{"formula": "SnGeSiN4", "sg": "P21/m", "xc": "HSE06+D3(BJ)", "theoretical VBM–CBM gap [eV]": 3.20}
{"formula": "2H-copper indium oxide", "case": "(11-20)-oriented surface, 8.3-Å-thick slab", "xc": "PBEsol", "mean nearest-neighbour distance [Å]": 1.892, "slab thickness d between the centres of the outermost atoms [Å]": 6.590, "shortest interatomic distance d_min [Å]": 1.807}
{"formula": "SnGe3I8", "sg": "R-3m", "case": "sheet, 1 layer", "xc": "rVV10", "electron affinity χ [eV]": 4.02}
{"formula": "LaH2F", "sg": "P6/mmm", "xc": "PBEsol", "lattice parameter a [Å]": 4.143, "c-axis lattice parameter [Å]": 4.614}
{"formula": "ordered PbSi1.25Ge0.75", "sg": "P3m1, trigonal", "xc": "rSCAN", "remark": "doubtful: it includes the strain energy of another functional's geometry", "alloy formation enthalpy from the P-6m2 parent compounds PbGe2 and PbSi2 [meV atom⁻¹]": 16.46}
{"formula": "willemite-II silicon nitride", "case": "In_Si center, 1 of 12 replaced", "xc": "LDA", "total spin moment ms of the cell [μB]": 0.979, "largest atomic spin magnetic moment [μB]": 0.041}
{"formula": "TeSe3", "sg": "P3_121, trigonal", "xc": "PBE+D3(BJ)", "atomic volume [A^3/atom]": 26.5}
{"formula": "Cu4OSe", "sg": "P-43m, cubic", "xc": "PBE", "birefringence (ne − no)": 0.000}